First-principles data

Compound; Symmetry; Method; net spin moment [μB per atom]; experiment
hcp cobalt; P6_3/mmc, No. 194; PBEsol+SOC; 1.5; saturation moment per atom = 1.7 μB (0 K)